{"compound": "gaseous Ti(SH)2⁻", "system": "anion of: bis(sulfanyl)titanium", "method": "ωB97M-V//ωB97X-D3(BJ)", "remark": "a ground state's spin is unsure", "ground-state multiplicity": 2}
{"compound": "a-InGaZnO4 obtained at a quenching rate of 270 K ps⁻¹", "system": "Zn atom (neighbours O at 1.92, 1.94 and 2.00 Å; H at 1.62 Å; nearest metal Ga at 2.98 Å; 1.62 Å from the defect) at interstitial H (charge -1; as H on metal; nearest metals Zn at 1.6 Å, In at 1.8 Å, Ga at 2.5 Å, Zn at 3.0 Å and In at 3.2 Å)", "method": "r²SCAN", "remark": "such values missed their lab check; a learned potential made the glass; usually not the lowest form at this charge", "QCC C_Q for Zn-67 [MHz]": 11.1, "EFG asymmetry parameter η": 0.58}